Computed values

1. KNa4CuO2Se (space group P4/mmm), +3% [001] uniaxial strain: hybrid DFT (HSE06) calculated bandgap 2.69 eV
2. BeCdGe2As4 (space group I-42m): PET-OMat-S (machine-learned potential) volume per atom 23.1 Å3/atom